Calculated properties

* LaIr2Ga2 in P4/nmm: HSE06 calculated electronic band gap 0.00 eV
* LaNi4Sb2 in R-3m: LDA calculated electronic band gap 0.00 eV
* calcium titanate-type magnesium aluminate, biaxially strained by +1.2% in the (001) plane: HSE06 calculated electronic band gap 6.91 eV
* NiAs-type molybdenum mononitride: HSE06 calculated electronic band gap 0.00 eV; vs observed: MoN (phase not stated): band gap = 0 eV (a metal, no gap)
* Pd4Ni3Sn2 in C2/m: HISS calculated electronic band gap 0.00 eV
* Nb3W5 in Im-3m: HSE06 calculated electronic band gap 0.00 eV
* Ga3AlP2SbAs in P1, 1 GPa: PBEsol calculated electronic band gap 0.28 eV
* VSnSe3Te in C2/m, on the lattice of VPtSe3Te: PBEsol+DMFT calculated electronic band gap 0.00 eV
* Cs3CrO8 in I-42m: PBEsol calculated electronic band gap 1.61 eV
* Pb2AlNbO6 in Fm-3m: r²SCAN+SOC calculated electronic band gap 2.83 eV
* ordered Zn0.75Hg0.25Se in Pmm2: HSE06 calculated electronic band gap 1.58 eV
* CoPt2 in I4/mmm, +2% biaxial strain in the (001) plane, other dimensions held: LDA calculated electronic band gap 0.00 eV